DFT results

Calculations on the band of the symmetric B-H stretch of BH2 bonded to two Ge (one mode per cell) at the reacting site after the step B2H6(g) → BH3* + BH3(g) (at the two atoms of one dimer (bare Ge and bare Ge)) on otherwise H-covered Si(001)-2×1, with its top layer of Ge (2.4 nm² cell) with GGA-PBEsol (remark: the product may have lower forms) yield a mean bond length ⟨r⟩ of the stretching bonds of 1.208 Å. With r2SCAN+rVV10, we obtain for the band of the antisymmetric Si-O stretch of O bonded to two Si (one mode per cell) at the reacting site after the step O-H* + SiHCl3 → O-SiHCl2* + HCl on amorphous SiO2 with 4.1 OH per nm² (1.5 nm² cell) (remark: one small patch, and a learned potential made the glass; the product may have lower forms) a mean bond length ⟨r⟩ of the stretching bonds of 1.612 Å and an interatomic force constant along the bond axis, from the Cartesian Hessian of 27.6 eV/Å². Calculations on the band of the antisymmetric Si-H stretch of SiH2 bonded to I and N (one mode per cell) at the reacting site after the step N-H* + SiH2I2 → N-SiH2I* + HI on (0001) face of beta-Si$_{3}$N$_{4}$ carrying 6.0 NH$_{2}$ sites and 6.0 NH sites per nm² (in-plane cell area of 1.5 nm²) with r2SCAN+rVV10 (remark: the product may have lower forms) yield a mean bond length ⟨r⟩ of the stretching bonds of 1.479 Å and an interatomic force constant along the bond axis, from the Cartesian Hessian of 17.0 eV/Å².